Simulation summary

| crystal | system | theory | remark | slab energy in excess of the bulk crystal divided by the total area of both surfaces [J/m²] | E − E(bulk monoclinic P21/c) [meV per cation] | magnitude of the vacuum potential step across the slab [eV] |
|---|---|---|---|---|---|---|
| a free-standing (112) film of 7 cation layers cut from tetragonal (P42/nmc) HfO2 | indexed on a 3.6 × 3.6 × 5.2 Å cell, bare | r²SCAN+rVV10 | not checked against measurements; the film left that phase as it relaxed, and what it became depends on the search | 1.971 | 766.8 | 0.17 |